First-principles data

r2SCAN predicts that the neutral oxygen vacancy ($\mathrm{V_{O}}$) (site 4 of 4) in NbTaHf$_{2}$O$_{8}$ [Cmm2] (24-atom cell, from the pure elements) has a defect formation energy of 5.70 eV.

r2SCAN+D3(BJ) gives a neutral Se vacancy (site 3 of 3) in PtNb2Se6 [C2/m] (27-atom cell, from the pure elements) a defect formation energy of 1.99 eV.

rMS-RPBEl gives a neutral Al vacancy in AlBiO4 [Cmmm] (24-atom cell, from the pure elements) (remark: doubtful: it includes the strain energy of another functional's geometry) a defect formation energy of 12.43 eV.

r2SCAN gives the neutral silicon vacancy ($\mathrm{V_{Si}}$) (site 3 of 11) in Ge$_{4}$Si$_{11}$C [Pm] (32-atom cell, from the pure elements) a defect formation energy of 2.92 eV.

PET-OMat-S (machine-learned potential) gives a neutral indium self-interstitial ($\mathrm{In_{i}}$) in Ga$_{2}$In$_{5}$P$_{3}$Sb$_{4}$ [Cm] (42-atom cell, from the pure elements) a defect formation energy of 0.88 eV.

r2SCAN predicts that a neutral Si vacancy (site 1 of 3) in SnSi5Ge6 [P2] (24-atom cell, from the pure elements) has a defect formation energy of 2.57 eV.

r2SCAN predicts that a neutral vacancy on the Hf sublattice (V_Hf) in Hf₃PdNiAuAl₃ [P3] (27-atom supercell, referenced to the pure elements) has a defect formation energy of 3.00 eV.

TPSS gives a neutral iodine self-interstitial ($\mathrm{I_{i}}$) in TlCaTeI [R3m] (28-atom cell, from the pure elements) (remark: doubtful: it includes the strain energy of another functional's geometry) a defect formation energy of 1.17 eV.

MACE-MPA-0 (machine-learned potential) gives a neutral Cr interstitial in Zn2Cr3AlSe8 [R-3m] (28-atom cell, from the pure elements) a defect formation energy of 1.53 eV.

PBEsol predicts that the neutral strontium vacancy ($\mathrm{V_{Sr}}$) in RuSrGe$_{3}$ [P6$_{3}$/mmc] (30-atom cell, from the pure elements) has a defect formation energy of 2.85 eV.

PET-MAD-S 1.6 (machine-learned potential) predicts that the neutral sulfur vacancy ($\mathrm{V_{S}}$) (next to 2 Cu and 2 Pt) in CuPtPS$_{2}$ [Cmc2$_{1}$] (30-atom cell, from the pure elements) has a defect formation energy of 2.13 eV.

SevenNet-l3i5 (machine-learned potential) gives a neutral W-on-V antisite in V6WGe [Pm-3] (32-atom cell, from the pure elements) a defect formation energy of 0.04 eV.

optB88-vdW gives the neutral carbon vacancy ($\mathrm{V_{C}}$) (site 1 of 2) in TiNb$_{2}$C$_{3}$ [C2/m] (36-atom cell, from the pure elements) (remark: doubtful: it includes the strain energy of another functional's geometry) a defect formation energy of 0.51 eV.

SevenNet-l3i5 (machine-learned potential) gives a neutral single vacancy ($\mathrm{V_{Fe}}$) (14-fold site) in A15 Fe (32-atom cell, from the pure elements) a defect formation energy of 1.17 eV.

r2SCAN gives a neutral Sc-on-Ge antisite in Sc4GeS2 [P21/m] (28-atom cell, from the pure elements) a defect formation energy of 3.67 eV.

GAM predicts that the neutral indium vacancy ($\mathrm{V_{In}}$) (site 3 of 5) in GaIn$_{5}$Se$_{4}$S$_{2}$ [P3m1] (36-atom cell, from the pure elements) (remark: doubtful: it includes the strain energy of another functional's geometry) has a defect formation energy of 1.84 eV.

LDA predicts that neutral antisite nickel on the tin sublattice ($\mathrm{Ni_{Sn}}$) (site 2 of 2) in Sn$_{2}$Ag$_{3}$Ni$_{3}$ [Pmm2] (32-atom cell, from the pure elements) (remark: doubtful: it includes the strain energy of another functional's geometry) has a defect formation energy of 1.60 eV.

r2SCAN predicts that the neutral palladium vacancy ($\mathrm{Vac_{Pd}}$) (site 5 of 5) in Pd$_{12}$VY$_{3}$ [P4/mmm] (32-atom cell, from the pure elements) has a defect formation energy of 1.75 eV.

MACE-MPA-0 (machine-learned potential) predicts that a neutral Nb-on-Ru antisite in NbRuPt2 [P4/mmm] (32-atom cell, from the pure elements) has a defect formation energy of -0.09 eV.

PBEsol predicts that a neutral plutonium self-interstitial ($\mathrm{Pu_{i}}$) in Pb$_{2}$Pu [I4$_{1}$/amd] (24-atom cell, Pb-rich) (remark: doubtful: the cell, or its vacuum, may be too small for this result) has a defect formation energy of 2.55 eV.

HSE06 gives the neutral indium vacancy ($\mathrm{V_{In}}$) in InCu$_{7}$ [Fm$\bar{3}$m] (32-atom cell, In-rich) (remark: doubtful: it includes the strain energy of another functional's geometry) a defect formation energy of 0.99 eV.

r2SCAN gives a neutral In-on-Rb antisite in RbIn4 [I4/mmm] (25-atom cell, In-rich) a defect formation energy of 0.32 eV.

rev-vdW-DF2 predicts that a neutral Mg vacancy in MgZrPdAg [F-43m] (32-atom cell, from the pure elements) (remark: doubtful: it includes the strain energy of another functional's geometry) has a defect formation energy of 2.35 eV.

HSE06 predicts that neutral antisite germanium on the molybdenum sublattice ($\mathrm{Ge_{Mo}}$) in MoWGeSi$_{3}$ [P4/mmm] (48-atom cell, from the pure elements) (remark: doubtful: it includes the strain energy of another functional's geometry) has a defect formation energy of 6.14 eV.